Computed values

the aqueous conversion of [Zn(C6H6NO6)(H2O)2]⁻ (distorted octahedral, singlet, ligand bound by 1 amine N and 3 carboxyl O) to [Zn(C6H6NO6)(H2O)3]⁻ (octahedral, singlet, ligand bound by 1 amine N and 2 carboxyl O), balanced by liquid water; ligand, in any protonation state: nitrilotriacetate by PBE0-D3(BJ)/SMD//B3LYP-D4 with no outer waters (remark: not checked against measurements) => standard Gibbs energy change at 25 °C 24.0 kJ/mol
aqueous conversion of [Ca(SO4)(OH)(H2O)5]⁻ (distorted pentagonal bipyramidal, singlet, ligand bound by 1 sulfuryl O) to [Ca(SO4)(OH)(H2O)4]⁻ (pentagonal bipyramidal, singlet, ligand bound by 2 sulfuryl O), balanced by liquid water; ligand, in any protonation state: sulfate by LC-ωPBE-D3(BJ)/SMD//B3LYP-D4 with no outer waters (remark: not checked against measurements) => standard Gibbs energy change at 25 °C -4.5 kJ/mol
aqueous conversion of [Sc(SO4)2(H2O)4]⁻ (pentagonal bipyramidal, singlet, ligand bound by 3 sulfuryl O) to [Sc(SO4)2(H2O)4]⁻ (octahedral, singlet, ligand bound by 2 sulfuryl O), ligand, in any protonation state: sulfate by PBE0-D3(BJ)/SMD//B3LYP-D4 with no outer waters (remark: not checked against measurements) => standard Gibbs energy change at 25 °C -0.1 kJ/mol
aqueous conversion of [Bi(H3SiO4)(OH)(H2O)5]⁺ (distorted pentagonal bipyramidal, singlet, ligand bound by 1 O, protonated at O ×3) to [Bi(H3SiO4)(OH)(H2O)4]⁺ (pentagonal pyramidal, singlet, ligand bound by 1 O, protonated at O ×3), balanced by liquid water; ligand, in any protonation state: silicate by ωB97M-V/SMD//B3LYP-D4 with no outer waters (remark: not checked against measurements) => standard Gibbs energy change at 25 °C -12.7 kJ/mol
the aqueous conversion of [Pd(C2H4NO2)2] (square planar, singlet, ligand bound by 2 amine N and 2 carboxyl O) to [Pd(C2H4NO2)2(H2O)] (square planar, singlet, ligand bound by 2 amine N and 1 carboxyl O), balanced by liquid water; ligand, in any protonation state: glycinate by r2SCAN-D4/SMD//B3LYP-D4 with no outer waters (remark: not checked against measurements) => standard Gibbs energy change at 25 °C 33.4 kJ/mol
aqueous conversion of [RuO2(C2H3O2)(OH)(H2O)] (trigonal bipyramidal, triplet, ligand bound by 1 carboxyl O) to [RuO2(C2H3O2)(OH)(H2O)] (trigonal bipyramidal, singlet, ligand bound by 1 carboxyl O), ligand, in any protonation state: acetate by PBE0-D3(BJ)/SMD//B3LYP-D4 with no outer waters (remark: not checked against measurements) => standard Gibbs energy change at 25 °C 3.9 kJ/mol
the aqueous conversion of [WO2(C4H4O5)(OH)]⁻ (distorted octahedral, singlet, ligand bound by 1 alcohol O and 2 carboxyl O, protonated at carboxyl O) to [WO2(C4H4O5)(OH)]⁻ (trigonal bipyramidal, singlet, ligand bound by 1 alcohol O and 1 carboxyl O, protonated at carboxyl O), ligand, in any protonation state: L-malate by r2SCAN-D4/SMD//B3LYP-D4 with no outer waters (remark: not checked against measurements) => standard Gibbs energy change at 25 °C 11.3 kJ/mol